Calculated properties

[DD-PBE0 on HSE06 geometries] β-silicon nitride [P6_3/m], boron–vacancy defect pair (B(Si)–V(N)), charge +1, spin 1/2, on the N site with 3 Si at a mean 1.73 Å, about Cs symmetry, nucleus: N with 3 Si at 1.69 to 1.75 Å, 1.69 Å from the atom with the most spin (remark: this charge is never the stable one): isotropic ¹⁴N hyperfine coupling a = 21.8 MHz, axial ¹⁴N hyperfine coupling b (A∥ = a + 2b) = 4.15 MHz, quadrupole coupling eQVzz/h of ¹⁴N = -2.08 MHz, net spin on the atom (in its Voronoi cell) = 0.081 electrons
[HSE06] alpha-gallium nitride, aluminum–nitrogen defect pair (Al(Ga)–N(i)), charge +1, spin 1, about Cs symmetry, nucleus: N with 1 N at 1.26 Å and 2 Ga at 1.96 Å, part of the defect and with the most spin: isotropic ¹⁴N hyperfine coupling a = 12.8 MHz, axial ¹⁴N hyperfine coupling b (A∥ = a + 2b) = 13.1 MHz, quadrupole coupling eQVzz/h of ¹⁴N = 0.53 MHz, field-gradient asymmetry η = 0.65, net spin on the atom (in its Voronoi cell) = 0.816 electrons, net s spin on the atom (in its PAW sphere) = 0.019 electrons
[r2SCAN on HSE06 geometries] sinoite (disilicon dinitride oxide), vacancy–vacancy defect pair (V(O)–V(O)), charge +1, spin 1/2, about Cs symmetry, nucleus: N with 3 Si at 1.70 to 1.75 Å, 1.7 Å from the atom with the most spin, mean of 2 alike (remark: this charge is never the stable one; in a test radical the isotropic part was over 25% off the all-electron value): isotropic ¹⁴N hyperfine coupling a = 18.8 MHz, axial ¹⁴N hyperfine coupling b (A∥ = a + 2b) = 2.98 MHz
[HSE06] c-boron nitride, vacancy on the nitrogen sublattice (V(N)), charge 0, spin 1/2, about D2d symmetry, nucleus: N with 4 B at 1.56 Å, 2.9 Å from the atom with the most spin, mean of 2 alike: isotropic ¹⁴N hyperfine coupling a = 0.36 MHz, axial ¹⁴N hyperfine coupling b (A∥ = a + 2b) = 0.15 MHz, quadrupole coupling eQVzz/h of ¹⁴N = -0.10 MHz, field-gradient asymmetry η = 0.29, net spin on the atom (in its Voronoi cell) = 0.000 electrons
[DD-PBE0 on HSE06 geometries] wurtzite aluminum nitride, phosphorus incorporated on the nitrogen sublattice (P(N)), charge +3, spin 1/2, about C1 symmetry, nucleus: N with 4 Al at 1.83 to 1.91 Å, 3.19 Å from the atom with the most spin, mean of 2 alike (remark: a lower, rearranged state exists): isotropic ¹⁴N hyperfine coupling a = 8.24 MHz, axial ¹⁴N hyperfine coupling b (A∥ = a + 2b) = 4.00 MHz, quadrupole coupling eQVzz/h of ¹⁴N = 0.41 MHz, net spin on the atom (in its Voronoi cell) = 0.075 electrons